formula & symmetry & method & remark & result \\
\hline
NaNdMnWO6 & Pc & HSE06 hybrid DFT & 4f levels left out & calculated direct gap E$_{g}$^dir 3.21 eV \\
Ir$_{19}$Al$_{17}$Si$_{25}$ & I-4m2, no. 119 & r2SCAN meta-GGA & - & formation energy per atom -0.65 eV/atom \\